formula & space group & method & calculated band gap [eV] & experiment \\
\hline
rocksalt PbTe & No. 225 & DFT-HSE06 & 1.18 & band gap 0.3 eV (approximate) \\